Formula; Case; Theory; Remark; log10 of the rate constant of the reverse reaction in s⁻¹ at 250 °C; log10 of the site-normalized forward reaction rate in s⁻¹ at 250 °C, treating the reaction as irreversible
bare W(110); "reaction HfCl4 → HfCl3* + Cl* at a full inhibitor layer of butanoic acid (bound by nPrCOOH → C4H7O* + O* + ½ H2; 4.0 per nm²), less one molecule per cell,, 1.48 nm² cell, gas at 10 Pa"; transition-state theory on r2SCAN+rVV10; "not checked against measurements; from a constrained structure, not a true saddle; the inhibitors move aside, over an unknown barrier; with estimated vibrations"; 12.5; 4.1